Simulation summary

Formula	Symmetry	Functional	Remark	Result
BaCaPBr	R3m	GGA-PBEsol	doubtful	hole effective mass (harmonic mean over directions) 0.797 m_e
Cs₂Li₂PtO₄	C2/m	GGA-PBEsol	doubtful	hole effective mass (harmonic mean over directions) 2.451 m_e
FrMnBr₃	P6₃/mmc	r²SCAN	not the ground state; doubtful	hole effective mass (harmonic mean over directions) 1.287 m_e
ordered In₀.₂Ga₀.₆Al₀.₂N	R3m	GGA-PBEsol	-	hole effective mass (harmonic mean over directions) 0.474 m_e; Hill shear modulus 89.64 GPa; Young's modulus (Voigt–Reuss–Hill average) 229.8 GPa; C11 318.0 GPa; C12 109.0 GPa
Sc2ZnGeO6	R3	r²SCAN+D3(BJ)-ATM	-	hole effective mass (harmonic mean over directions) 1.573 m_e
CaC₂N₂SeS	P-1	HLE17	doubtful	hole effective mass (harmonic mean over directions) 4.360 m_e
Ba₄N₂HCl	R-3m	optPBE-vdW	-	hole effective mass (harmonic mean over directions) 1.661 m_e
NaTaF₆ (sodium hexafluorotantalate)	Fm-3m	MS-B86bl	doubtful	hole effective mass (harmonic mean over directions) 6.848 m_e
ordered PtBr₀.₅Cl₂.₅I	Cm	HSE06+D3(BJ)	doubtful	hole effective mass (harmonic mean over directions) 1.128 m_e; ΔH_mix relative to PtCl₃I (C2/m) and PtBr₃I (C2/m) -7.583 meV per atom
Mg₂SrS₃	P-3m1	GLLB-SC	-	hole effective mass (harmonic mean over directions) 0.603 m_e
InGaSe₃	P2₁/m	rVV10	doubtful: the gap is so narrow that the bands may be inverted	hole effective mass (harmonic mean over directions) 0.570 m_e
ordered ZrPtSn₀.₅Si₀.₅	R3m	r²SCAN	-	hole effective mass (harmonic mean over directions) 0.446 m_e
In₃Ga₂AlP₆	Pmm2	r²SCAN	-	hole effective mass (harmonic mean over directions) 0.237 m_e
Al₆BAs₇	R3m	GGA-PBEsol	-	hole effective mass (harmonic mean over directions) 0.177 m_e
Ge2Zn3O5	Cm	GGA-PBEsol	-	hole effective mass (harmonic mean over directions) 1.814 m_e; Hill shear modulus 17.62 GPa; Young's modulus (Voigt–Reuss–Hill average) 45.24 GPa; ν_VRH 0.284; longitudinal sound velocity vl (polycrystalline) 3.316 km/s
CdLa₂PbO₆	R3	LAK	doubtful	hole effective mass (harmonic mean over directions) 2.026 m_e
Rb₂InBiIBr₅	P1	GGA-PBEsol	-	hole effective mass (harmonic mean over directions) 0.184 m_e; Hill shear modulus 4.60 GPa; Young's modulus (Voigt–Reuss–Hill average) 12.49 GPa; ν_VRH 0.356; longitudinal sound velocity vl (polycrystalline) 2.203 km/s
La₂SeSCl₂	Pmn2₁	r²SCAN+D4	-	hole effective mass (harmonic mean over directions) 0.750 m_e; Γ-point frequency of the computational cell's topmost phonon branch 254.0 cm^-1
MgVO₂	C2/m	WC	doubtful: the gap is so narrow that the bands may be inverted	hole effective mass (harmonic mean over directions) 2.721 m_e
Cd₄BeSeTe₄	I-4m2	GGA-PBEsol	-	hole effective mass (harmonic mean over directions) 0.181 m_e; Hill shear modulus 16.73 GPa; Young's modulus (Voigt–Reuss–Hill average) 44.81 GPa; C11 71.77 GPa; C12 26.07 GPa
Li4Ta3NbO12	Im-3m	vdW-DF2	doubtful	hole effective mass (harmonic mean over directions) 1.765 m_e
BeZnSi₂As₄	I-4	optB88-vdW	-	hole effective mass (harmonic mean over directions) 0.194 m_e
ordered CaSe₀.₂S₀.₆Te₀.₂	Cm	r²SCAN	-	hole effective mass (harmonic mean over directions) 0.521 m_e
HfSiC₂	P6₃mc	GGA-PBEsol	-	hole effective mass (harmonic mean over directions) 0.395 m_e; Hill shear modulus 55.20 GPa; Young's modulus (Voigt–Reuss–Hill average) 149.5 GPa; C11 287.2 GPa; C12 99.52 GPa
ordered SrZr₀.₅Ti₀.₅O₃	C2/m	GGA-PBEsol	doubtful	hole effective mass (harmonic mean over directions) 1.981 m_e
Li₃H₂F	P-3m1	r²SCAN+D3(BJ)+SOC	-	hole effective mass (harmonic mean over directions) 1.119 m_e
MgGa₂SnO₆	R3	r²SCAN+D3(BJ)	-	hole effective mass (harmonic mean over directions) 1.657 m_e
ordered In₀.₈Al₀.₂P	Imm2	HSE06	-	hole effective mass (harmonic mean over directions) 0.245 m_e
BiPTe₂I₂	Pm	r²SCAN	-	hole effective mass (harmonic mean over directions) 1.269 m_e
LiRhS2	P-3m1	vdW-DF-cx	-	hole effective mass (harmonic mean over directions) 1.209 m_e
Ga₄NPSbAs	I-4	r²SCAN	-	hole effective mass (harmonic mean over directions) 0.231 m_e
Mg6S2Te3Se	P1	HISS	doubtful	hole effective mass (harmonic mean over directions) 0.785 m_e